Simulation summary

r2SCAN meta-GGA predicts that BrCaO6Rh in P312 has a bulk elastic modulus of 113 GPa.

PET-OMAD-S (machine-learned potential) gives AgHgLa2 in Fm-3m a bulk elastic modulus of 55 GPa.

DFT (PBEsol) predicts that hcp Ru in P63/mmc has a bulk elastic modulus of 350 GPa. In experiments on it, the bulk modulus is 320.8 GPa (hcp).

EAM (force field) predicts that Mo4NiW in P3m1 has a bulk elastic modulus of 125 GPa.

PET-MAD-S 1.6 (machine-learned potential) gives Cu2GeS4Zn in Ama2 a bulk elastic modulus of 72 GPa.

r2SCAN meta-GGA gives Sr2Ni3ZnGe4 in P-4m2 (on the lattice of Sr2Pt3ZnGe4) a bulk elastic modulus of 51 GPa.

r2SCAN meta-GGA gives Ir2Nb in P6/mmm a bulk elastic modulus of 295 GPa.

PET-OMat-S (machine-learned potential) gives Al5Cu3NiPt in Cm a bulk elastic modulus of 127 GPa.

SevenNet-l3i5 (machine-learned potential) predicts that CoPdPtY4 in P2/m has a bulk elastic modulus of 71 GPa.

DFT (PBEsol) predicts that Rh8Cu in I4/mmm has a bulk elastic modulus of 276 GPa.

DFT (PBEsol) gives ordered Cd0.25Hg0.75S0.5Te0.5 in R3m a bulk elastic modulus of 48 GPa.

PET-OMat-S (machine-learned potential) gives Al3Co8Fe4Si in Pm-3m a bulk elastic modulus of 204 GPa.

MACE-MPA-0 (machine-learned potential) predicts that Co5Si in P-3m1 has a bulk elastic modulus of 224 GPa.

PET-MAD-S 1.6+D3(BJ) (machine-learned potential) gives CsRbLiSb in P21/m a bulk elastic modulus of 14 GPa.

r2SCAN meta-GGA gives BeHgSe4Si in I-4 (on the lattice of BeHgGeSe4) a bulk elastic modulus of 41 GPa.

PET-OMat-S (machine-learned potential) gives Cr3W2 in C2/m a bulk elastic modulus of 250 GPa.